Relaxed structures from a DFT study of the step O-H* + O-HfBr3* → (O)2HfBr2* + HBr (earlier: HfBr4 binds at O-H and loses Br as HBr) on amorphous SiO2 with 4.1 OH per nm²

They can include metastable forms, forms that only their symmetry keeps from distorting, and reference structures, such as a clean host or a free molecule. Many lattices were held, and may come from another functional. Learned potentials proposed many of the starting structures, and made any amorphous part.

A slab (3 Br, 11 H, 1 Hf, 60 O and 29 Si atoms), relaxed in r2SCAN+rVV10 with the first 34 atoms held:
104
Lattice="12.0481 0 0 -0.1842 12.0409 0 0 0 23" pbc="T T F"
H 6.495 8.504 4.75
H 5.891 4.253 4.939
H 1.397 2.37 4.971
H 11.44 11.547 4.986
O 0.269 11.59 5.368
O 0.771 2.226 5.683
O 8.161 3.645 5.842
H 10.634 4.226 5.962
Si 6.606 3.958 6.186
Si 6.571 8.685 6.199
Si 0.771 0.764 6.404
O 7.192 10.182 6.494
H 2.94 4.14 6.634
Si 9.444 3.98 6.777
O 7.549 7.546 6.842
O 5.076 8.57 6.836
O 5.941 2.668 6.898
O 2.237 0.405 6.96
O 6.488 5.182 7.231
O 9.145 0.083 7.454
O 11.695 0.874 7.534
O 9.067 5.368 7.56
O 3.884 10.753 7.625
O 9.703 2.679 7.701
Si 7.654 6.183 7.718
Si 7.948 10.878 7.75
Si 3.326 0.06 8.096
Si 10.2 1.178 8.051
Si 4.285 9.267 8.062
O 8.806 9.659 8.397
O 2.968 8.441 8.585
O 6.863 11.426 8.851
O 5.329 9.28 9.312
O 2.308 11.819 9.435
Si 3.002 4.29 8.081
O 2.984 5.887 8.215
O 4.476 1.166 8.415
Si 5.364 2.524 8.427
O 4.38 3.755 8.738
O 1.801 3.566 8.899
O 7.309 6.432 9.278
Si 2.845 7.02 9.328
O 6.512 2.654 9.599
O 10.323 1.072 9.653
Si 9.217 9.483 9.958
O 1.41 6.793 10.051
O 10.718 9.971 10.213
O 11.736 3.231 10.319
O 4.142 7.022 10.319
Si 1.305 3.289 10.423
O 9.052 3.17 10.525
O 9.001 7.972 10.465
Si 7.104 11.475 10.458
Si 10.453 2.327 10.68
Si 7.643 7.116 10.692
Si 4.948 8.406 10.66
O 7.9 0.868 10.83
Si 7.614 2.448 10.78
O 8.221 10.391 10.848
Si 2.018 0.273 10.896
O 1.972 1.905 10.977
O 0.337 11.781 11.103
O 6.403 8.025 11.236
O 1.705 4.556 11.381
Si 1.177 6.097 11.507
Si 11.473 10.531 11.527
O 5.864 11.251 11.473
O 3.94 9.24 11.598
O 7.913 6.066 11.888
O 0.298 9.276 12.04
O 2.76 11.606 12.027
O 11.701 6.109 12.082
O 10.686 1.773 12.168
O 7.245 2.794 12.347
O 1.962 7.124 12.504
O 10.422 11.144 12.615
Si 3.347 10.253 12.718
Si 1.165 8.422 13.121
Si 5.938 11.248 13.124
Si 10.355 0.599 13.233
Si 8.184 6.506 13.44
H 7.647 4.362 13.538
H 8.034 10.569 13.506
O 6.225 0.728 13.638
O 8.775 0.785 13.559
Si 7.466 1.751 13.631
Si 11.228 6.512 13.605
O 9.698 7.022 13.554
O 2.271 9.471 13.649
O 7.129 10.27 13.658
O 4.563 10.655 13.689
H 7.124 8.462 13.948
O 7.116 7.496 14.078
O 0.09 7.768 14.144
O 7.963 5.023 14.19
O 11.283 0.694 14.538
O 11.408 5.181 14.504
O 7.524 2.657 14.937
H 11.085 1.355 15.215
H 11.227 5.262 15.449
Hf 8.12 4.064 16.167
Br 9.125 6.323 16.789
Br 10.055 2.736 17.041
Br 6.227 4.022 17.723

A slab (3 Br, 11 H, 1 Hf, 60 O and 29 Si atoms), relaxed in rev-vdW-DF2 with the first 34 atoms held:
104
Lattice="12.0481 0 0 -0.1842 12.0409 0 0 0 23" pbc="T T F"
H 6.495 8.504 4.75
H 5.891 4.253 4.939
H 1.397 2.37 4.971
H 11.44 11.547 4.986
O 0.269 11.59 5.368
O 0.771 2.226 5.683
O 8.161 3.645 5.842
H 10.634 4.226 5.962
Si 6.606 3.958 6.186
Si 6.571 8.685 6.199
Si 0.771 0.764 6.404
O 7.192 10.182 6.494
H 2.94 4.14 6.634
Si 9.444 3.98 6.777
O 7.549 7.546 6.842
O 5.076 8.57 6.836
O 5.941 2.668 6.898
O 2.237 0.405 6.96
O 6.488 5.182 7.231
O 9.145 0.083 7.454
O 11.695 0.874 7.534
O 9.067 5.368 7.56
O 3.884 10.753 7.625
O 9.703 2.679 7.701
Si 7.654 6.183 7.718
Si 7.948 10.878 7.75
Si 3.326 0.06 8.096
Si 10.2 1.178 8.051
Si 4.285 9.267 8.062
O 8.806 9.659 8.397
O 2.968 8.441 8.585
O 6.863 11.426 8.851
O 5.329 9.28 9.312
O 2.308 11.819 9.435
Si 2.985 4.288 8.083
O 2.918 5.894 8.205
O 4.482 1.17 8.436
Si 5.366 2.54 8.444
O 4.382 3.786 8.759
O 1.788 3.531 8.899
O 7.3 6.416 9.293
Si 2.823 7.02 9.346
O 6.512 2.68 9.629
O 10.321 1.069 9.669
Si 9.234 9.473 9.965
O 1.386 6.821 10.099
O 10.746 9.969 10.215
O 4.148 6.992 10.322
O 11.737 3.247 10.35
Si 1.318 3.284 10.449
O 9.031 7.948 10.475
Si 7.105 11.47 10.473
O 9.053 3.194 10.564
Si 10.453 2.327 10.711
Si 7.653 7.1 10.714
Si 4.947 8.394 10.67
Si 7.607 2.464 10.826
Si 2.044 0.267 10.921
O 7.897 0.872 10.87
O 8.234 10.383 10.869
O 2.005 1.906 11.019
O 0.352 11.778 11.147
O 6.413 8.03 11.261
O 1.737 4.557 11.408
O 5.86 11.228 11.5
Si 1.176 6.095 11.56
O 3.916 9.212 11.618
Si 11.484 10.515 11.562
O 7.912 6.049 11.928
O 11.69 6.089 12.144
O 0.299 9.24 12.076
O 2.799 11.609 12.061
O 10.7 1.772 12.21
O 7.24 2.811 12.409
O 1.978 7.103 12.581
O 10.423 11.121 12.663
Si 3.357 10.235 12.761
Si 1.165 8.408 13.191
Si 5.959 11.224 13.164
Si 10.369 0.591 13.285
Si 8.157 6.505 13.495
H 8.082 10.554 13.536
O 8.776 0.771 13.613
H 7.627 4.343 13.589
O 9.679 7.038 13.624
O 6.208 0.717 13.685
Si 7.46 1.745 13.694
Si 11.213 6.498 13.679
O 2.266 9.479 13.718
O 7.17 10.251 13.701
O 4.59 10.599 13.744
H 7.111 8.478 14.006
O 7.07 7.499 14.128
O 0.085 7.759 14.231
O 7.934 5.014 14.254
O 11.305 0.688 14.599
O 11.377 5.152 14.581
O 7.511 2.639 15.021
H 11.089 1.348 15.287
H 11.18 5.242 15.534
Hf 8.103 4.061 16.252
Br 9.108 6.327 16.875
Br 10.049 2.735 17.134
Br 6.211 4.01 17.824

A slab (3 Br, 11 H, 1 Hf, 60 O and 29 Si atoms), relaxed in PBEsol with the first 34 atoms held:
104
Lattice="12.0481 0 0 -0.1842 12.0409 0 0 0 23" pbc="T T F"
H 6.495 8.504 4.75
H 5.891 4.253 4.939
H 1.397 2.37 4.971
H 11.44 11.547 4.986
O 0.269 11.59 5.368
O 0.771 2.226 5.683
O 8.161 3.645 5.842
H 10.634 4.226 5.962
Si 6.606 3.958 6.186
Si 6.571 8.685 6.199
Si 0.771 0.764 6.404
O 7.192 10.182 6.494
H 2.94 4.14 6.634
Si 9.444 3.98 6.777
O 7.549 7.546 6.842
O 5.076 8.57 6.836
O 5.941 2.668 6.898
O 2.237 0.405 6.96
O 6.488 5.182 7.231
O 9.145 0.083 7.454
O 11.695 0.874 7.534
O 9.067 5.368 7.56
O 3.884 10.753 7.625
O 9.703 2.679 7.701
Si 7.654 6.183 7.718
Si 7.948 10.878 7.75
Si 3.326 0.06 8.096
Si 10.2 1.178 8.051
Si 4.285 9.267 8.062
O 8.806 9.659 8.397
O 2.968 8.441 8.585
O 6.863 11.426 8.851
O 5.329 9.28 9.312
O 2.308 11.819 9.435
Si 2.989 4.289 8.092
O 2.936 5.894 8.208
O 4.479 1.171 8.418
Si 5.364 2.537 8.437
O 4.383 3.78 8.759
O 1.79 3.547 8.913
O 7.309 6.417 9.29
Si 2.832 7.02 9.346
O 6.508 2.666 9.62
O 10.324 1.063 9.664
Si 9.225 9.478 9.966
O 1.398 6.805 10.095
O 10.734 9.966 10.226
O 4.147 6.998 10.326
O 11.738 3.236 10.358
O 9.054 3.179 10.545
Si 1.315 3.284 10.454
O 9.022 7.955 10.468
Si 7.102 11.463 10.471
Si 10.452 2.317 10.705
Si 7.65 7.109 10.709
Si 4.945 8.397 10.664
Si 7.611 2.453 10.807
Si 2.033 0.266 10.913
O 7.892 0.864 10.864
O 8.228 10.382 10.872
O 1.996 1.903 11.014
O 0.343 11.778 11.128
O 6.406 8.024 11.253
O 1.737 4.55 11.415
O 5.857 11.224 11.494
Si 1.192 6.091 11.559
O 3.927 9.218 11.618
Si 11.483 10.518 11.56
O 7.918 6.062 11.922
O 0.306 9.25 12.066
O 2.781 11.604 12.05
O 10.685 1.763 12.202
O 11.716 6.08 12.153
O 7.246 2.814 12.384
O 1.993 7.111 12.564
Si 3.351 10.239 12.748
O 10.44 11.123 12.671
Si 1.172 8.409 13.17
Si 5.942 11.235 13.154
Si 10.357 0.588 13.278
Si 8.177 6.518 13.484
O 8.757 0.746 13.585
H 7.624 4.354 13.564
O 9.704 7.025 13.609
H 8.044 10.63 13.618
O 6.198 0.729 13.663
Si 7.459 1.742 13.656
Si 11.238 6.499 13.68
O 2.272 9.475 13.705
O 7.143 10.264 13.71
O 4.57 10.626 13.736
H 7.153 8.517 13.974
O 7.119 7.535 14.115
O 7.925 5.026 14.234
O 0.101 7.768 14.216
O 11.254 0.712 14.611
O 11.401 5.178 14.609
O 7.525 2.644 14.977
H 10.992 1.366 15.295
H 11.093 5.288 15.535
Hf 8.128 4.053 16.198
Br 9.158 6.293 16.822
Br 10.061 2.721 17.063
Br 6.277 4.02 17.793

A slab (2 Br, 10 H, 1 Hf, 60 O and 29 Si atoms), relaxed in r2SCAN+rVV10 with the first 34 atoms held:
102
Lattice="12.0481 0 0 -0.1842 12.0409 0 0 0 23" pbc="T T F"
H 6.495 8.504 4.75
H 5.891 4.253 4.939
H 1.397 2.37 4.971
H 11.44 11.547 4.986
O 0.269 11.59 5.368
O 0.771 2.226 5.683
O 8.161 3.645 5.842
H 10.634 4.226 5.962
Si 6.606 3.958 6.186
Si 6.571 8.685 6.199
Si 0.771 0.764 6.404
O 7.192 10.182 6.494
H 2.94 4.14 6.634
Si 9.444 3.98 6.777
O 7.549 7.546 6.842
O 5.076 8.57 6.836
O 5.941 2.668 6.898
O 2.237 0.405 6.96
O 6.488 5.182 7.231
O 9.145 0.083 7.454
O 11.695 0.874 7.534
O 9.067 5.368 7.56
O 3.884 10.753 7.625
O 9.703 2.679 7.701
Si 7.654 6.183 7.718
Si 7.948 10.878 7.75
Si 3.326 0.06 8.096
Si 10.2 1.178 8.051
Si 4.285 9.267 8.062
O 8.806 9.659 8.397
O 2.968 8.441 8.585
O 6.863 11.426 8.851
O 5.329 9.28 9.312
O 2.308 11.819 9.435
Si 3.024 4.287 8.072
O 3.023 5.885 8.19
O 4.47 1.163 8.408
Si 5.362 2.513 8.413
O 4.393 3.751 8.743
O 1.82 3.555 8.877
O 7.333 6.403 9.293
Si 2.856 7.012 9.303
O 6.536 2.61 9.537
O 10.35 1.098 9.655
O 1.398 6.774 9.977
Si 9.181 9.491 9.972
O 11.753 3.275 10.282
O 4.134 7.016 10.316
O 10.645 10.056 10.284
Si 1.324 3.291 10.4
O 9.029 7.962 10.418
O 9.046 3.199 10.455
Si 7.088 11.496 10.46
Si 10.456 2.39 10.639
Si 7.627 2.447 10.719
Si 7.703 7.076 10.713
Si 4.977 8.379 10.66
O 7.954 0.866 10.821
Si 1.994 0.263 10.893
O 8.128 10.341 10.857
O 1.961 1.899 10.97
O 0.307 11.803 11.144
O 6.416 7.944 11.25
O 1.755 4.563 11.342
Si 1.176 6.091 11.434
O 5.819 11.359 11.461
O 4.004 9.221 11.634
Si 11.373 10.62 11.61
O 8.081 6.065 11.916
O 11.714 6.037 12.032
O 2.729 11.565 12.007
O 10.666 1.91 12.157
O 7.161 2.844 12.224
O 0.134 9.348 12.192
O 1.908 7.173 12.418
Si 3.338 10.23 12.714
O 10.318 11.313 12.66
Si 1.083 8.414 13.119
Si 5.881 11.372 13.113
Si 10.295 0.785 13.25
Si 8.439 6.592 13.429
O 8.535 8.195 13.486
H 7.768 8.791 13.507
O 6.167 0.852 13.629
O 8.738 1.067 13.648
Si 7.361 1.937 13.575
O 2.246 9.43 13.623
H 7.999 10.824 13.572
Si 11.461 6.188 13.659
O 7.11 10.46 13.664
O 4.527 10.723 13.685
O 9.885 6.044 13.9
O 0.073 7.628 14.133
Br 4.037 4.568 14.252
O 7.323 5.976 14.432
O 11.264 0.888 14.536
O 0.103 4.968 14.477
H 1.019 5.066 14.75
O 7.215 2.951 14.819
H 11.384 1.748 14.946
Hf 6.311 4.593 15.256
Br 6.271 4.909 17.704

A slab (2 Br, 10 H, 1 Hf, 60 O and 29 Si atoms), relaxed in rev-vdW-DF2 with the first 34 atoms held:
102
Lattice="12.0481 0 0 -0.1842 12.0409 0 0 0 23" pbc="T T F"
H 6.495 8.504 4.75
H 5.891 4.253 4.939
H 1.397 2.37 4.971
H 11.44 11.547 4.986
O 0.269 11.59 5.368
O 0.771 2.226 5.683
O 8.161 3.645 5.842
H 10.634 4.226 5.962
Si 6.606 3.958 6.186
Si 6.571 8.685 6.199
Si 0.771 0.764 6.404
O 7.192 10.182 6.494
H 2.94 4.14 6.634
Si 9.444 3.98 6.777
O 7.549 7.546 6.842
O 5.076 8.57 6.836
O 5.941 2.668 6.898
O 2.237 0.405 6.96
O 6.488 5.182 7.231
O 9.145 0.083 7.454
O 11.695 0.874 7.534
O 9.067 5.368 7.56
O 3.884 10.753 7.625
O 9.703 2.679 7.701
Si 7.654 6.183 7.718
Si 7.948 10.878 7.75
Si 3.326 0.06 8.096
Si 10.2 1.178 8.051
Si 4.285 9.267 8.062
O 8.806 9.659 8.397
O 2.968 8.441 8.585
O 6.863 11.426 8.851
O 5.329 9.28 9.312
O 2.308 11.819 9.435
Si 3.007 4.281 8.075
O 2.949 5.889 8.181
O 4.474 1.169 8.429
Si 5.362 2.53 8.428
O 4.396 3.784 8.765
O 1.811 3.506 8.871
O 7.323 6.386 9.308
Si 2.831 7.012 9.319
O 6.54 2.632 9.56
O 10.353 1.099 9.671
O 1.368 6.804 10.024
Si 9.195 9.48 9.98
O 11.759 3.298 10.308
O 4.137 6.985 10.317
O 10.667 10.056 10.298
Si 1.341 3.283 10.421
O 9.058 7.936 10.424
O 9.048 3.228 10.484
Si 7.087 11.492 10.476
Si 10.459 2.399 10.664
Si 7.715 7.057 10.736
Si 4.977 8.363 10.668
Si 7.623 2.463 10.758
Si 2.016 0.252 10.919
O 7.958 0.871 10.858
O 8.133 10.328 10.878
O 1.991 1.897 11.016
O 0.32 11.796 11.193
O 6.425 7.941 11.278
O 1.801 4.563 11.356
Si 1.18 6.084 11.483
O 5.815 11.347 11.492
O 3.987 9.19 11.657
Si 11.374 10.607 11.657
O 8.092 6.046 11.955
O 2.765 11.562 12.041
O 11.716 5.992 12.102
O 10.678 1.923 12.195
O 7.151 2.865 12.272
O 0.112 9.313 12.252
O 1.926 7.153 12.488
O 10.312 11.307 12.715
Si 3.347 10.208 12.759
Si 1.078 8.392 13.195
Si 5.899 11.361 13.157
Si 10.311 0.797 13.303
Si 8.447 6.589 13.48
O 8.601 8.199 13.521
H 7.842 8.827 13.54
Si 7.355 1.952 13.633
O 6.155 0.853 13.683
O 8.744 1.078 13.718
Si 11.465 6.138 13.744
O 2.242 9.43 13.693
O 7.156 10.463 13.711
O 4.553 10.678 13.742
H 8.035 10.884 13.669
O 9.876 5.984 13.982
O 0.077 7.591 14.225
Br 4.013 4.589 14.271
O 7.291 6.014 14.483
O 11.299 0.907 14.589
O 0.105 4.904 14.572
H 1.034 5.002 14.84
O 7.197 2.972 14.886
H 11.441 1.787 14.977
Hf 6.28 4.621 15.313
Br 6.223 4.94 17.771

A slab (2 Br, 10 H, 1 Hf, 60 O and 29 Si atoms), relaxed in PBEsol with the first 34 atoms held:
102
Lattice="12.0481 0 0 -0.1842 12.0409 0 0 0 23" pbc="T T F"
H 6.495 8.504 4.75
H 5.891 4.253 4.939
H 1.397 2.37 4.971
H 11.44 11.547 4.986
O 0.269 11.59 5.368
O 0.771 2.226 5.683
O 8.161 3.645 5.842
H 10.634 4.226 5.962
Si 6.606 3.958 6.186
Si 6.571 8.685 6.199
Si 0.771 0.764 6.404
O 7.192 10.182 6.494
H 2.94 4.14 6.634
Si 9.444 3.98 6.777
O 7.549 7.546 6.842
O 5.076 8.57 6.836
O 5.941 2.668 6.898
O 2.237 0.405 6.96
O 6.488 5.182 7.231
O 9.145 0.083 7.454
O 11.695 0.874 7.534
O 9.067 5.368 7.56
O 3.884 10.753 7.625
O 9.703 2.679 7.701
Si 7.654 6.183 7.718
Si 7.948 10.878 7.75
Si 3.326 0.06 8.096
Si 10.2 1.178 8.051
Si 4.285 9.267 8.062
O 8.806 9.659 8.397
O 2.968 8.441 8.585
O 6.863 11.426 8.851
O 5.329 9.28 9.312
O 2.308 11.819 9.435
Si 3.007 4.284 8.085
O 2.968 5.891 8.188
O 4.473 1.168 8.412
Si 5.361 2.527 8.424
O 4.393 3.774 8.765
O 1.804 3.536 8.889
O 7.335 6.393 9.306
Si 2.841 7.013 9.324
O 6.527 2.62 9.567
O 10.356 1.091 9.665
O 1.385 6.796 10.031
Si 9.192 9.484 9.977
O 11.754 3.283 10.331
O 4.138 6.995 10.325
O 10.668 10.046 10.286
Si 1.332 3.288 10.431
O 9.054 7.944 10.425
O 9.045 3.213 10.47
Si 7.091 11.482 10.474
Si 7.627 2.445 10.748
Si 10.451 2.382 10.662
Si 7.708 7.075 10.733
Si 4.972 8.374 10.663
O 7.963 0.859 10.841
Si 2.01 0.259 10.909
O 8.136 10.326 10.878
O 1.984 1.899 11.007
O 0.317 11.798 11.165
O 6.418 7.952 11.265
O 1.788 4.558 11.376
Si 1.193 6.086 11.492
O 5.823 11.342 11.495
Si 11.392 10.597 11.631
O 3.991 9.205 11.651
O 8.073 6.073 11.96
O 2.754 11.571 12.031
O 11.727 6.019 12.102
O 10.644 1.898 12.192
O 0.155 9.312 12.199
O 7.174 2.841 12.267
O 1.946 7.149 12.493
Si 3.344 10.223 12.743
O 10.347 11.276 12.706
Si 1.099 8.402 13.168
Si 5.888 11.369 13.155
Si 10.306 0.754 13.285
Si 8.423 6.622 13.48
O 8.53 8.224 13.548
Si 7.374 1.921 13.617
H 7.802 8.894 13.555
O 6.147 0.859 13.684
O 8.729 0.986 13.693
Si 11.463 6.195 13.733
O 2.251 9.44 13.678
O 7.14 10.484 13.733
O 4.536 10.7 13.732
H 7.964 11.003 13.827
O 9.876 6.06 13.958
O 0.084 7.641 14.207
O 7.318 5.973 14.495
O 11.271 0.883 14.582
O 0.086 4.976 14.588
O 7.292 2.931 14.88
H 0.982 5.124 14.934
H 11.38 1.763 14.978
Br 4.111 4.586 15.304
Hf 6.575 4.582 15.558
Br 7.254 4.858 17.91
